DFT-PBEsol predicts that CsKNa8Ba2 in P3m1 has a density of states within about 0.4 eV of the Fermi level of 0.755 states/eV per atom and an energy of mixing from KNa4Ba and CsNa4Ba in the P-6m2 structure of 0.147 meV/atom.
TPSS predicts that the lanthanum iridium germanide LaIrGe3 in No. 107 has a density of states within about 0.4 eV of the Fermi level of 0.322 states/eV per atom.
DFT-PBE predicts that the point defect Zn_Al in titanium niobium aluminum carbide Ti3Nb3Al2C4 in No. 164 (25% Zn) has a density of states within about 0.4 eV of the Fermi level of 0.370 states/eV per atom.
DFT-PBE gives the neutral point defect V_C (3-fold site) in C2SiTa in No. 186 (32-atom cell) a density of states within about 0.4 eV of the Fermi level of 0.335 states/eV per atom.
DFT-PBEsol predicts that AuCuSn8 in C222 has a density of states within about 0.4 eV of the Fermi level of 0.434 states/eV per atom.
DFT-PBEsol gives a two-dimensional crystal of PdSSe3Ta2Te2 a density of states within about 0.4 eV of the Fermi level of 0.215 states/eV per atom.
DFT-PBE predicts that the titanium cobalt palladium germanide Ti3CoPd2Ge3 in No. 38 has a density of states within about 0.4 eV of the Fermi level of 0.738 states/eV per atom.
DFT-PBE gives the neutral point defect V_Al (10-fold site) in intermetallic RuCoAl4 in No. 166 (24-atom cell) a density of states within about 0.4 eV of the Fermi level of 0.508 states/eV per atom.
LAK predicts that the neutral point defect V_Bi (next to 3 Ga and 1 In) in Bi2Ga2InSb in No. 156 (24-atom cell) has a density of states within about 0.4 eV of the Fermi level of 0.203 states/eV per atom.
DFT-PBEsol predicts that PdSb2 in Pa-3 has a density of states within about 0.4 eV of the Fermi level of 0.326 states/eV per atom.
revPBE gives the neutral point defect V_Ge in hafnium germanide Hf2Ge in No. 140 (24-atom cell) a density of states within about 0.4 eV of the Fermi level of 0.527 states/eV per atom.
DFT-PBE gives the point defect P_C in CSi3 in No. 156 (11.1% P) a density of states within about 0.4 eV of the Fermi level of 0.202 states/eV per atom.
DFT-PBE gives the neutral point defect V_Hf in hafnium zirconium titanium nitride HfZr2TiN4 in No. 123 (32-atom cell) a density of states within about 0.4 eV of the Fermi level of 0.375 states/eV per atom.
DFT-r2SCAN gives V3Cr3Si2 in R32 a density of states within about 0.4 eV of the Fermi level of 0.538 states/eV per atom and an energy of mixing from V3Si and Cr3Si in the Pm-3n structure of -57.15 meV/atom.
DFT-PBEsol predicts that the point defect P_C in CSTl2V in No. 187 (1 in 7) has a density of states within about 0.4 eV of the Fermi level of 0.492 states/eV per atom, a spin polarisation near the Fermi level of 47.47 %, a net spin moment of the cell of 7.061 μB and a largest spin moment on one atom of 0.896 μB.
DFT-PBEsol predicts that the point defect In_Si (next to 3 Mo, 5 Si and 2 W) in tungsten molybdenum silicide W2MoSi6 in No. 69 (1 in 18) has a density of states within about 0.4 eV of the Fermi level of 0.204 states/eV per atom.
revTPSS predicts that the strontium zirconium niobium oxide Sr2ZrNbO6 in No. 83 has a density of states within about 0.4 eV of the Fermi level of 0.225 states/eV per atom.
DFT (LDA) gives the neutral point defect V_Si (site 6 of 8) in C3GeSi8 in No. 156 (36-atom cell) a density of states within about 0.4 eV of the Fermi level of 0.181 states/eV per atom.
DFT-PBEsol predicts that Nb substituting for Fe in bcc Fe in Im-3m (1 in 32) has a density of states within about 0.4 eV of the Fermi level of 0.879 states/eV per atom, a spin polarisation near the Fermi level of 28.07 %, a net spin moment of the cell of 65.17 μB and a largest spin moment on one atom of 2.295 μB.
DFT-PBEsol predicts that an orthorhombic palladium monogermanide(0 1 0) slab (7.2 Å film) has a density of states within about 0.4 eV of the Fermi level of 0.435 states/eV per atom.
BLYP predicts that Pt3Ag in Cmmm (under +0.5% of biaxial strain in the (110) plane) has a density of states within about 0.4 eV of the Fermi level of 0.848 states/eV per atom.
optB88-vdW predicts that AsMoP in No. 8 has a density of states within about 0.4 eV of the Fermi level of 0.329 states/eV per atom.
DFT-r2SCAN predicts that the tungsten titanium silicide WTiSi2 in No. 187 has a density of states within about 0.4 eV of the Fermi level of 0.462 states/eV per atom.
r2SCAN+SOC gives the zirconium molybdenum tungsten telluride ZrMoW2Te8 in No. 6 a density of states within about 0.4 eV of the Fermi level of 0.442 states/eV per atom.